Calculated properties

Na2TaO3 (space group C2/m), Pb substituting for Na (site 2 of 3), 1 in 12 by r²SCAN => lattice constant a 5.558 Å, lattice constant b 9.135 Å, lattice constant c 5.971 Å, mean distance from the doped site to its 6 nearest neighbours 2.481 Å, change in volume per atom 3.325 %
ZrTiSi2, (100) film, about 7 Å thick (on the ordered crystal's own axes), with Ta for the outermost Ti by GGA-PBEsol => work function 3.95 eV
ordered Mg0.8Zn0.2O (space group Immm, #71) by rigid-ion Morse (force field) => shear modulus (Hill average) 103.1 GPa, Young's modulus (Hill average) 257.9 GPa, Poisson's ratio (Hill average) 0.251, longitudinal speed of sound in a polycrystal 8.516 km/s, transverse speed of sound in a polycrystal 4.913 km/s, elastic Debye temperature 768.6 K
SrTeO3 (space group P21/m, #11) by GGA-PBEsol => mean electronic relative permittivity 4.693, long-wavelength refractive index (mean over directions) 2.166
ordered AlP0.5Sb0.5(11-20) slab (space group R3m, #160), 4.1 Å thick film by GGA-PBEsol => mean distance to the nearest neighbour 2.386 Å, distance between the film's outermost nuclei 2.989 Å, shortest distance between two atoms 2.300 Å
W3V2(110) slab (space group C2/m, #12), 4.1 Å thick film by optB88-vdW => calculated band gap 0.00 eV
ordered PbSe0.2Te0.8 (space group Fmmm, #69), Ga-for-Pb substitution (GaPb) (next to 4 Se and 2 Te), 1/15 substitution by GGA-PBE => lattice constant a 6.434 Å, lattice constant b 6.538 Å, lattice constant c 32.36 Å, mean distance from the doped site to its 6 nearest neighbours 3.189 Å, change in volume per atom -0.960 %
AlGa2PSb2(11-20) slab (space group P3m1, #156), 8.4 Å thick film by PET-OMAD-S (machine-learned potential) => surface energy 0.53 J/m2